Calculated properties

At the PBEsol on rescaled r2SCAN geometries level, an extra C atom in amorphous Ir45Ta55 (mean over cells, without zero-point energy) (remark: not checked against measurements; for H in metallic glasses such barriers are mostly above the measured ones; a learned potential made the glass) shows an apparent activation energy of permeation per atom, diamond reference of 1.29 eV and an activation energy for diffusion of 2.71 eV.
According to RPBE, the fcc Cu Σ17(410)[001] STGB with a solute Pd atom (one solute atom per 0.79 nm²) (remark: only its sign in r2SCAN was checked against measurements) has an effect of solute on work of separation, per solute atom, Rice-Wang (positive = cohesion-enhancing, negative = embrittling), ground-state solute site on either fracture surface of 0.29 eV.
At the r2SCAN+rVV10 level, the band of the Si-O stretch of OH bonded to Si (mixed with the bend of OH bonded to Si; motion of the slab's own bonds; 5 modes per cell) at the reacting site before the step O-SiMe3* + AlMe3 → O-AlMe2* + SiMe4 (earlier: SiMe3(NMe2) binds at O-H and loses NMe2 as HNMe2) on α-cristobalite SiO2(101) with 4.9 single silanols per nm² (1.6 nm² cell) (remark: such values missed their lab check in r2SCAN+rVV10) shows a harmonic band position averaged over modes with intensities as weights of 920 1/cm and a harmonic wavenumber with deuterium substituted for hydrogen of 902 1/cm.
At the r2SCAN+rVV10 level, the ligand transfer F* + SiHCl(CH3)2 → H* + SiFCl(CH3)2, which hands H to a top Hf atom (originally bonded to 6 F) on HfF4(100) (1.52 nm² cell) shows a r(H–Hf) for the newly formed bond, product of 1.82 Å.
According to optB86b-vdW, a HfSSe (S-Hf-Se from the bottom) on HfS2 bilayer with the HfS2 layer on AbC and the HfSSe layer on CbA sites (sites lettered from the bottom, anions in capitals, strained to a common lattice) (remark: not checked against measurements) has a potential step (top vacuum minus bottom vacuum) of 1.2 mV.
At the RPBE on r2SCAN+rVV10 geometries level, a metal-ferroelectric-metal stack of (001)-oriented P4mm PbTiO3 and Ir(001) electrodes at zero bias (16 cation planes thick, ending in TiO2 below and PbO above, fcc Ir strained to fit the film, abrupt single-domain model, polarized toward the top interface) (remark: not checked against measurements) shows an internal electric field along the film normal (positive along the polarization) of 0.8 MV/cm.
According to GGA-PBEsol, the band of the C-O stretch of O bonded to C and two Mo (the 2nd highest in wavenumber of 3 such; one mode per cell) at the reacting site after the step Ru(dmbd)(CO)3 → Ru(dmbd)(CO)2* + CO* (dmbd = 2,3-dimethylbutadiene) on clean Mo(110) surface (1.1 nm² cell) (remark: not checked against measurements; the product may have lower forms) has an IR band intensity per simulation cell (electric field along the surface normal) of 3.8 km/mol.
At the PBEsol ΔSCF on r2SCAN+rVV10 geometries level, a surface Hf atom (bonded to 4 O, and to O and F of the adsorbate; 0.8 Å below the adsorbate-free surface's top heavy atom) beside intact adsorbed hexafluoroacetylacetone (enol) on pristine (001) facet of m-HfO2 (coverage 0.95 per nm²) (remark: its lab check passed, but had no case like this; the surface is metastable, as it has a lower form; at best metastable, as a reacted form is lower; a bond of the surface opens; less sure for a transition metal in a compound) shows a hafnium 4f7/2 core-electron binding energy shift (ΔCEBE) from the same level in the substrate of 0.32 eV.
At the HSE06 on r2SCAN geometries level, Ca_Ga at a perfect a-type screw dislocation in the basal plane in hexagonal GaN [No. 186] (Burgers vector 1/3⟨11-20⟩, line along ⟨11-20⟩, core structure: shuffle set, in the middle of a six-membered ring, one defect per 12.7 Å of line) (remark: the same calculation in r2SCAN missed its lab check in Si) shows a binding energy to the dislocation (positive = attractive) at a Fermi level 0.16 eV above the VBM of 1.99 eV and a binding energy to the dislocation (positive = attractive) at a Fermi level 2.98 eV above the VBM of 1.76 eV.
At the optB88-vdW//rev-vdW-DF2 level, CO on the Al-terminated (10-11) surface of Ni2Al3 (remark: the same calculation in rev-vdW-DF2 missed its lab check on binding energies) shows an adsorption free energy in the harmonic approximation at 200 °C and 10 Pa of -0.22 eV, an adsorption free energy in the harmonic approximation at 300 °C and 10 Pa of 0.04 eV and an adsorption free energy in the harmonic approximation at 400 °C and 10 Pa of 0.29 eV.
At the r2SCAN+rVV10 level, a surface In atom (bonded to 5 O; 1.5 Å below the adsorbate-free surface's top heavy atom) beside the adsorbed product of the step O-H* + InMe3 → O-InMe2* + CH4 on hydroxylated bixbyite In2O3(111), with 3.4 bridging OH per nm² (coverage 0.56 per nm²) (remark: the product may have lower forms) shows a length of the shortest indium–oxygen bond of 2.10 Å and a longest In–O bond length of 2.27 Å.
At the rev-vdW-DF2 level, Al(N(CH3)3) adsorbed on Al/Cu-terminated θ-CuAl2(101) shows an adsorbate net charge from Bader charge analysis of 0.59 e, a ΔWF on adsorption, 1.41 nm² per adsorbate of -1.23 eV and a highest harmonic wavenumber of the adsorbate of 3035 1/cm.
At the r2SCAN+rVV10//rev-vdW-DF2 level, AlH3(N(CH3)3) adsorbed on Ru(0001) precovered with 11.8 F per nm² (1.02 nm² cell) (remark: the same calculation in rev-vdW-DF2 missed its lab check on clean surfaces; an adsorbed state may be short-lived; it may split as it lands) shows an adsorption energy E_ads (negative = bound) of -4.27 eV.
At the HSE06 on r2SCAN geometries level, a Ga atom (bonded to 5 O at 1.86 to 2.04 Å) in amorphous indium gallium zinc oxide with an atomic ratio of In:Ga:Zn = 3:2:1 (defect-free, quenched sample 7) (remark: such values missed their lab check; a learned potential made the glass) shows a ⁷¹Ga quadrupolar coupling constant C_Q of 12.2 MHz.
According to DD-PBE0, an O vacancy holding one H in amorphous In-Nb oxide (In:Nb = 5:1) (mean over sites, Fermi level at the conduction band minimum, against ½O2 and ½H2) (remark: a learned potential made the glass; not checked against measurements; single trapped electrons weren't searched, and may be lower in hybrids; some of its traps are shallow in r2SCAN, and may ionise in a larger cell) has a formation energy of the defect in the -1 charge state of 4.12 eV.
According to r2SCAN ΔSCF on r2SCAN+rVV10 geometries, a C atom (bonded to H, C and N; one of 2 alike) of intact adsorbed imidazole on Cl-covered Si(100)-p(2×1) with all dimers doubly occupied (one Cl per dimer Si) (coverage 0.85 per nm²) (remark: not checked against measurements; a bond of the surface opens) has an initial-state part of the C 1s shift (relative to C bonded to H, C and N in gaseous imidazole, a mean over 2 such atoms) of 2.60 eV.
According to harmonic transition-state theory on optB88-vdW//rev-vdW-DF2, dissociation of adsorbed H2O2 into 2 adsorbed OH on Ir(111) at a Cl precoverage of 7.8 nm⁻² (1.03 nm² cell) (remark: the same calculation in rev-vdW-DF2 missed its lab check on clean surfaces' barriers; the saddle has no imaginary mode on a rigid slab; the layer rearranges into a higher form than its reference, and a lower one may exist; the search may have missed a lower arrangement of the layer; any barrier to entering the layer is left out; the saddle is mainly another motion than the bond's breaking) has a log10 γ (reaction probability per gas-phase collision with the surface, no blocking by the layer, 300 °C) of -0.4.
At the HSE level, an added Si atom (bonded to 3 N at 1.88 to 1.93 Å; 0.6 Å into the GaN from the interface at the Ga face (0001) of GaN) at a Ga dangling bond (backed by three N) with Si in place of the Ga (charge 0; 0.6 Å into the GaN from the interface at the Ga face (0001) of GaN) in a stack of SiO2 on the polar faces of GaN (remark: one small model of the interface) shows an IAO partial charge on Si in the ground state of 0.72 e.
According to r2SCAN+rVV10//rev-vdW-DF2, acac ligand detachment from Rh(acac)3* to give Rh(acac)2* + acac* on Rh(111) with Al preadsorbed at 11.4 × 10¹⁴ atoms/cm² (1.57 nm² cell, acac: acetylacetonate) (remark: the same calculation in rev-vdW-DF2 missed its lab check on clean surfaces' barriers; the surface itself rearranges; the layer has a lower arrangement that the search missed; the barrier may be far too high, as the path may not begin at the reactant's lowest pose; the search may have missed a lower arrangement of the layer; the path may rise further; only an estimate, as no saddle converged; the slab's lower magnetic state isn't used; further bonds break past the saddle) has a reaction barrier measured from the adsorbed reactant of 3.69 eV.
According to harmonic transition-state theory on rev-vdW-DF2, the reaction Si2H6* → SiH3SiH2* + H* on Si-terminated Mo3Si(110) precovered with 17.0 O per nm² (1.35 nm² cell) (remark: this method missed its lab check on clean surfaces' barriers; the layer has a lower arrangement that the search missed; the barrier may be too high, as the path starts above the reactants' lowest state; the surface itself rearranges; counts from the reactant's rearranged layer; the top may be too high, as its layer is in a higher form than the reactant's; the search may have missed a lower arrangement of the layer; may include a further rebuilding of the surface) has a log10 γ (reaction probability per gas-phase collision with the surface, no blocking by the layer, 300 °C) of -36.4.
According to r²SCAN, the recoil ejection of H from the surface of Ge(100)-(2×1) surface with all dimers doubly occupied by H (one per dimer atom) (kick 25° from the outward normal at a random open azimuth to the H atom, which has 1 H-Ge bond to the surface and is outermost, 1.28 nm² cell at 0 K) has a H–Ge distance (bond to the surface, before recoil) of 1.55 Å and a Bader charge on the kicked H atom before the kick of -0.28 e.
At the HSE level, the (C_O + Ge_Al) complex in α-Al2O3 (charge 0, spin 1/2, about C1 symmetry, nucleus: Al with 5 O at 1.86 to 2.05 Å and 1 C at 2.03 Å, 2.03 Å from the atom with the most spin) (remark: the isotropic part lacks core polarization) shows a ²⁷Al principal hyperfine constant Aii (smallest in magnitude) of 62.0 MHz, an intermediate-magnitude principal value of the ²⁷Al hyperfine tensor of 62.1 MHz and a principal ²⁷Al hyperfine coupling of largest magnitude of 86.1 MHz.
At the RPBE level, one adsorbed Au atom on a (0001)-oriented Ti substrate compressed by 3% along both in-plane directions (remark: the same calculation in r2SCAN+rVV10 missed its lab check on metal adatoms; the program warned about an electronic state; the clean slab's structure differs between functionals) shows an adatom binding energy relative to the free atom (negative = bound) of -3.651 eV.
According to ωB97M-V//ωB97X-D3(BJ), the gas-phase dissociative ionization e⁻ + LaH(NMe2)2 → La(NMe2)2 + H⁺ + 2 e⁻ (remark: not checked against measurements) has a minimum energy thermochemically required for the reaction at 0 K of 16.46 eV.
At the B2GP-PLYP-D3(BJ)//ωB97X-D3(BJ) level, the gas-phase dissociative ionization e⁻ + AsMe2(tBu) → AsMe2⁺ + tBu + 2 e⁻ (remark: not checked against measurements) shows a minimum energy thermochemically required for the reaction at 0 K of 10.26 eV.
At the r²SCAN level, the (W_Hf + Y_Hf) complex in HfO4Zr [No. 7] (polar orthorhombic phase, Hf and Zr in alternate (001) planes, charge +1) shows a Bader partial charge q on one oxygen atom lying 0.9 Å from the defect center of -1.12 e, a Bader partial charge q on one oxygen atom lying 2.1 Å from the defect center of -1.32 e, a Bader partial charge q on one oxygen atom lying 2.4 Å from the defect center of -1.33 e, an average Bader charge of 2 O atoms 2.5 Å from the defect center of -1.24 e, a Bader partial charge q on one oxygen atom lying 2.6 Å from the defect center of -1.29 e and a Bader partial charge q on one oxygen atom lying 3.0 Å from the defect center of -1.36 e.
According to r2SCAN on HSE06 geometries, the (Cl_O + La_Zr) complex in monoclinic O2Zr [No. 14] (charge -1, spin 1/2, on the O site with 3 Zr at a mean 2.09 Å, about C1 symmetry, nucleus: La with 6 O at 2.24 to 2.47 Å and 1 Cl at 2.78 Å, part of the defect, 3.66 Å from the atom with the most spin) has a ∫(ρ↑ − ρ↓) dV over the atom's Voronoi cell of 0.003 electrons.
According to r2SCAN + T-matrix and Boltzmann transport, the point defect H_i in GaSb-I (charge -1, no free-carrier scattering) (remark: this method missed its lab check on dopants that give free carriers; the defect's scattering is probably a little low) has a lattice contribution to the thermal conductivity at room temperature with 1 × 10¹⁷ defects per cm³ of 36.2 W/(m·K), a lattice thermal conductivity at room temperature for a defect concentration of 1 × 10¹⁸ cm⁻³ of 35.6 W/(m·K), a phonon thermal conductivity at room temperature and a defect density of 1 × 10¹⁹ cm⁻³ of 31.4 W/(m·K), a phonon thermal conductivity at room temperature and a defect density of 1 × 10²⁰ cm⁻³ of 18.0 W/(m·K) and a κ_lat(300 K) at a defect concentration of 1×10²¹ cm⁻³ of 6.98 W/(m·K).
According to PBEsol on rescaled r2SCAN geometries, a freestanding 0.21 nm (110) film of cubic OsSi [No. 221] (1 atomic layer) (remark: not checked against measurements) has a per-atom excess energy E_exc vs. bulk (0 K) of 1.874 eV atom⁻¹ and a (E − E_bulk)/A at 0 K (A the nominal surface area) of 2.46 J m-2.
According to r2SCAN on HSE06 geometries, the (P_C + O_i) complex in 4H-CSi (4H polytype, charge 0, spin 1/2, on the quasi-cubic site of C, about C1 symmetry, nucleus: C with 4 Si at 1.87 to 1.89 Å, 4.44 Å from the atom with the most spin) (remark: this charge is never the stable one; probably depends on the cell's size; sensitive to the k-mesh; in a test radical the isotropic part was over 25% off the all-electron value) has an A_iso(¹³C) of 38.8 MHz and an axial component b of the carbon-13 hyperfine tensor (A∥ = a + 2b) of 0.64 MHz.
At the HISS level, Al on N's site in wurtzite AlN [P63mc] (net spin 1 μB at charge -1 and 0 μB at charge -2) (remark: this method missed its lab check) shows a (2-/-) thermodynamic transition level above the valence band edge of 5.25 eV and a (2-/-) thermodynamic transition level below the conduction band edge of 1.37 eV.
According to r²SCAN, an O atom (bonded to 1 Ga and 3 Zn at 1.84 to 2.09 Å) in amorphous indium gallium zinc oxide with an atomic ratio of In:Ga:Zn = 1:1:4 (defect-free, quenched sample 6) (remark: such values missed their lab check; a learned potential made the glass) has an electric quadrupole coupling constant C_Q of the O-17 nucleus of -1.85 MHz and a quadrupolar asymmetry parameter ηQ of 0.71.